Computed values

At the r²SCAN+rVV10 level, the band of the bend of OH bonded to Si (one mode per cell) at the reacting site after the step Hf-O-H* + Zr(NMe2)4 → Hf-O-Zr(NMe2)3* + HNMe2 (earlier: HfCl4 binds at O-H and loses Cl as HCl, then H2O replaces the grafted group's Cl with OH, releasing HCl (three times)) on low-cristobalite SiO2(101) (single-silanol coverage: 4.9 nm⁻²) (1.6 nm² surface cell) (remark: such values missed their lab check in r2SCAN+rVV10; the product may have lower forms) shows a harmonic frequency of 1338 1/cm and a harmonic frequency of the deuterated isotopologue (D replacing H) of 959 1/cm.